Computed values

formula & case & functional & effective coordination number of gallium & mean bond distance of Ga to its bonded neighbours [Å] & effective coordination number of magnesium & mean bond distance of Mg to its bonded neighbours [Å] & effective coordination number of hafnium & mean bond distance of Hf to its bonded neighbours [Å] \\
\hline
layered hexagonal (held flat) GaN with Mg on 16.7% of the cation sites and Hf on 16.7% of the cation sites & clamped to the wurtzite phase's (0001) plane at 0% biaxial strain, one quasi-random Ga32Mg8Hf8N48 cell & r2SCAN+rVV10 & 3.2 & 1.870 & 3.5 & 1.992 & 4.1 & 2.033 \\